We ran PBEsol on HSE06 geometries on Ge on Ga's site next to a vacancy of Ga in wurtzite GaN [P63mc] (charge +1, spin 3/2, about C1 symmetry, nucleus: Ga with 4 N at 1.93 to 1.94 Å, 3.89 Å from the atom with the most spin, mean of 3 alike) (remark: the ground state is unsure) and found that its e²qQ/h for ⁶⁹Ga is 10.3 MHz and its local spin population from Voronoi analysis is -0.001 electrons.
We ran r2SCAN on HSE06 geometries on a Zn-on-Ga substitution in β-gallium oxide [C2/m] (charge 0, spin 1/2, on the Ga site with 4 O at a mean 1.84 Å, about Cs symmetry, nucleus: Ga with 6 O at 1.92 to 2.08 Å, 2.05 Å from the atom with the most spin, mean of 2 alike) and found that its e²qQ/h for ⁶⁹Ga is 12.4 MHz and its local spin population from Voronoi analysis is -0.007 electrons.
When an In-site vacancy in IGZO (InGaZnO4) [P2/m] (Ga and Zn ordered in rows, charge -2, spin 1/2, on the In site with 6 O at a mean 2.19 Å, about Cs symmetry, nucleus: Ga with 5 O at 1.87 to 2.19 Å, 3.7 Å from the atom with the most spin, mean of 2 alike) is calculated with HSE, the e²qQ/h for ⁶⁹Ga is 10.5 MHz, the asymmetry of the EFG tensor is 0.19 and the local spin population from Voronoi analysis is -0.001 electrons.